First-principles data

crystal, symmetry, case, method, remark, quadrupole coupling eQVzz/h of ¹⁷O [MHz], net spin on the atom (in its Voronoi cell) [electrons]
quartz (silicon(IV) oxide), P3221, "Al-F pair (Al_{Si}–F_{O}), charge +1, spin 1/2, about C1 symmetry, nucleus: O with 2 Si at 1.60 to 1.63 Å, 2.53 Å from the atom with the most spin", r²SCAN on HSE06 geometries, "HSE06, which gave the structure, may spread the hole too far", -4.34, 0.093